crystal & symmetry & functional & modulus of elasticity in shear [GPa] & Young's modulus of elasticity [GPa] & measured \\
\hline
intermetallic Ti6CoBi2 & P-62m, No. 189 & DFT-PBEsol & 61 & 155 & - \\
ZrAs & Fm-3m & r²SCAN+rVV10 & 69 & 176 & - \\
strontium lead copper oxide Sr3PbCu8O8 & P-1, No. 2 & r²SCAN+U & 20 & 55 & - \\
zinc cobalt sulfide ZnCoS2 & P-4m2, No. 115 & DFT-PBEsol & 36 & 93 & - \\
zirconium chloride Zr2Cl3 & P-3m1, No. 164 & r²SCAN+rVV10 & 23 & 59 & - \\
PbNd3Sn3TaO14 & P3121 & DFT-r2SCAN & 88 & 224 & - \\
magnesium nickel oxide MgNiO2 & Imma, No. 74 & r²SCAN+U & 123 & 303 & - \\
SrNd2B15H2 & P4/mmm & DFT-r2SCAN & 93 & 225 & - \\
platinum telluride Pt2Te & Cmcm, No. 63 & r²SCAN+D4 & 36 & 90 & - \\
MgZr3Ni8 & R3m & DFT-r2SCAN & 82 & 212 & - \\
La2YCu2O4Se2 & I4/mmm & DFT-r2SCAN & 34 & 86 & - \\
PdIn & Pm-3m & r²SCAN+rVV10 & 38 & 104 & - \\
copper magnesium aluminum sulfide Cu24MgAl7S32 & Cmm2, No. 35 & DFT-r2SCAN & 28 & 77 & - \\
Zn5Ga16O2N18 & Cm, No. 8 & DFT-r2SCAN & 34 & 91 & - \\
ThMo6Se2S6 & R-3, No. 148 & DFT-r2SCAN & 56 & 141 & - \\
K4Ga4Ge12Si7 & P-43n, No. 218 & DFT-r2SCAN & 47 & 114 & - \\
gallium zirconium tantalum oxide GaZr2TaO8 & P-1, No. 2 & DFT-r2SCAN & 88 & 231 & - \\
uranium tungsten oxide UWO6 & P4, No. 75 & r²SCAN+U & 62 & 139 & - \\
tin antimonide Sn4Sb & C2/m, No. 12 & DFT-r2SCAN & 22 & 58 & - \\
magnesium aluminum selenide MgAl2Se4 & I-42m, No. 121 & r²SCAN+rVV10 & 21 & 54 & - \\
Cd3InGa2As3S3 & Pmm2, No. 25 & DFT-r2SCAN & 26 & 69 & - \\
MgB2N2 & R-3m, No. 166 & DFT-r2SCAN & 238 & 547 & - \\
Mg7B10O2 & R-3m, No. 166 & DFT-r2SCAN & 127 & 299 & - \\
galena (PbS) & Fm-3m, No. 225 & r²SCAN+rVV10 & 33 & 84 & shear modulus 33 GPa (cubic, 293 K, polycrystal average from single-crystal data), Young's modulus 70.2 GPa (300 K, from measured sound speeds, ultrasonic pulse-echo) \\